| compound | symmetry | case | method | remark | result | experiment |
|---|---|---|---|---|---|---|
| YInSe₃ | #62 | - | DFT-r2SCAN | - | hole mass (harmonic mean over directions) 0.456 m_e | - |
| Cd5S4Te | I-4m2 | - | Stillinger-Weber (force field) | - | volume 26.5 Å³ per atom | - |
| Mn2FePb | F-43m | - | PET-OMat-S (machine-learned potential) | not the ground state | volume 15.5 Å³ per atom | - |
| silicon(IV) oxide (SiO₂) | #72 | -1.2% uniaxial strain along [100] | DD-RSH-CAM | - | computed band gap 10.84 eV | unstrained SiO2 (phase not stated): band gap 9.0 eV (300 K) |
| Ca₃SbBr₂Cl | #123 | - | DD-RSH-CAM | - | computed band gap 3.27 eV | - |
| Ca₂MoO₅ | #5 | at 3 GPa | DFT-PBEsol | - | volume 14.3 Å³ per atom | - |
| Ba2InO3Br | P4/nmm | -2% biaxial strain in the (001) plane | PBEsol+D3(BJ) | - | volume 18.9 Å³ per atom | - |
| Ta₂NiSi₂ | #71 | - | RPA@r2SCAN | - | energy of formation -0.61 eV per atom | - |